WNb₃S₇Se (P3m1, trigonal) | GFN1-xTB (tight binding) | lowest optical phonon at the zone centre (negative if imaginary) -40.27 cm⁻¹
D022 tantalum trialuminide, -1% [001] uniaxial strain | DFT-PBE | lowest optical phonon at the zone centre (negative if imaginary) 160.1 cm⁻¹
potassium sodium chromium oxide K₃NaCr₂O₈ (P3̄m1, trigonal), +2% [0001] uniaxial strain | DFT-PBEsol | lowest optical phonon at the zone centre (negative if imaginary) 17.77 cm⁻¹ | mean electronic relative permittivity 2.832 | long-wavelength refractive index (mean over directions) 1.683 | birefringence (extraordinary less ordinary index) 0.006 [measured: unstrained K3NaCr2O8 (hexagonal, P-3m1): refractive index = 1.7278 (at 589 nm, in the basal plane)]
chromium aluminum nitride Cr₄AlN₃ (P6₃/mmc, hexagonal) | PET-OMat-S (machine-learned potential) | lowest optical phonon at the zone centre (negative if imaginary) 51.73 cm⁻¹
hcp ruthenium metal (P6₃/mmc, hexagonal), +2% isotropic strain within the (0001) plane | DFT-PBEsol | lowest optical phonon at the zone centre (negative if imaginary) 204.6 cm⁻¹
Ge2SiC (P-6m2) | r2SCAN+D3(BJ) | lowest optical phonon at the zone centre (negative if imaginary) -191.3 cm⁻¹
GeSiS₂Se₂ (C2, monoclinic), +1% [001] uniaxial strain | DFT (LDA) | lowest optical phonon at the zone centre (negative if imaginary) 58.44 cm⁻¹ | mean electronic relative permittivity 7.101 | long-wavelength refractive index (mean over directions) 2.665
hexagonal-diamond germanium (P6₃/mmc, hexagonal), +1.2% isotropic strain within the (0001) plane | SevenNet-l3i5 (machine-learned potential) | lowest optical phonon at the zone centre (negative if imaginary) 66.49 cm⁻¹
Pd2Ni2SnSi3 (Pm) | PET-OMat-S (machine-learned potential) | lowest optical phonon at the zone centre (negative if imaginary) 91.72 cm⁻¹
Cu₃IBr₂ (P3̄m1, trigonal) | DFT-r2SCAN | lowest optical phonon at the zone centre (negative if imaginary) -47.72 cm⁻¹
Se (P3121), +3.6% shear strain between [0001] and [11-20] | MACE-MPA-0+D3(BJ) (machine-learned potential) (remark: doubtful: it relaxed to a cell whose proportions differ from the given one's by over 8%) | lowest optical phonon at the zone centre (negative if imaginary) 82.52 cm⁻¹
Sn₂CGe (P4̄m2, tetragonal) | PET-OMat-S (machine-learned potential) | lowest optical phonon at the zone centre (negative if imaginary) 73.70 cm⁻¹